Simulation summary

Within r2SCAN, C on Si's site next to interstitial Li in α-quartz SiO2 (P3221) (charge -1, C1 symmetry, atom: the defect's C, with 2 O as neighbours) is found to have a maximum eigenvalue of the atom's 3×3 on-site Hessian block (all other atoms frozen) of 41.8 eV/Å², a middle eigenvalue of the on-site force-constant matrix with all other atoms held fixed of 33.2 eV/Å² and a smallest eigenvalue of the on-site force-constant matrix with all other atoms held fixed of 3.89 eV/Å². Within r2SCAN, interstitial H next to interstitial O in monoclinic ZrO2 (P21/c) (charge +1, at a 3-fold site of O, C1 symmetry, atom: the defect's H, with 1 O and 1 Zr as neighbours) is found to have a maximum eigenvalue of the atom's 3×3 on-site Hessian block (all other atoms frozen) of 44.3 eV/Å², a middle eigenvalue of the on-site force-constant matrix with all other atoms held fixed of 2.70 eV/Å², a smallest eigenvalue of the on-site force-constant matrix with all other atoms held fixed of 2.16 eV/Å² and a H − D isotopic difference in harmonic zero-point vibrational energy (ZPVE) of 90 meV. The complex formed by C-site Cl and a N interstitial in 4H-SiC (4H polytype, charge -1, Cs symmetry, atom: the defect's N, with 3 Si and 1 Cl as neighbours) was studied in r2SCAN (remark: further local modes may be missing), where its maximum eigenvalue of the atom's 3×3 on-site Hessian block (all other atoms frozen) equals 27.5 eV/Å², its middle eigenvalue of the on-site force-constant matrix with all other atoms held fixed equals 23.4 eV/Å² and its smallest eigenvalue of the on-site force-constant matrix with all other atoms held fixed equals 19.1 eV/Å². Within r2SCAN, the complex formed by O-site N and a H interstitial in HfO2 (No. 29) (charge 0, at a 3-fold site of O, C1 symmetry, atom: the defect's H, with 1 N and 2 Hf as neighbours) is found to have a maximum eigenvalue of the atom's 3×3 on-site Hessian block (all other atoms frozen) of 41.0 eV/Å², a middle eigenvalue of the on-site force-constant matrix with all other atoms held fixed of 3.13 eV/Å², a smallest eigenvalue of the on-site force-constant matrix with all other atoms held fixed of 2.35 eV/Å² and a H − D isotopic difference in harmonic zero-point vibrational energy (ZPVE) of 89 meV.